The tantalum interstitial (Ta_i) in GaAs was studied in HSE06, where its closest tantalum–gallium distance, charge state +2 equals 2.66 angstrom, its closest tantalum–gallium distance, charge state +1 equals 2.54 angstrom and its closest tantalum–gallium distance, charge state 0 equals 2.52 angstrom.